First-principles data

PBEsol run on MgLa2Sn8 in P4/mmm, H_i^{×}, 33-atom cell finished: density of states within about 0.4 eV of the Fermi level = 0.523 states/eV per atom
r²SCAN run on In2TaNbO8 in C2 finished: computed band gap = 3.76 eV
PET-MAD-S 1.6 (machine-learned potential) run on Nb2VWC3 in R3m finished: bulk modulus = 235 GPa
HSE06 run on HfPdZn4 in P4/mmm, (101) surface, 11.5 Å film finished: work function = 4.09 eV
N12-SX run on InAl3P2As2 (010) in Cm, 10.0 Å film finished: electron affinity = 4.18 eV
TM run on Pt3Ga (101) in I4/mcm, 4.5 Å film (remark: doubtful: the cells may differ in a second way, such as a distortion that only some of them made, so their differences needn't come from the stated change) finished: work function = 5.28 eV
r²SCAN run on FeNiZn2 in P4mm, Fe_Zn^{×} (next to 4 Ni and 8 Zn), 32-atom cell finished: density of states within about 0.4 eV of the Fermi level = 0.476 states/eV per atom, spin polarisation near the Fermi level = -39.37 %, largest spin moment on one atom = 2.977 μB
HSE06 run on Cr5S8 in C2/m (remark: not the ground state) finished: largest spin moment on one atom = 2.813 μB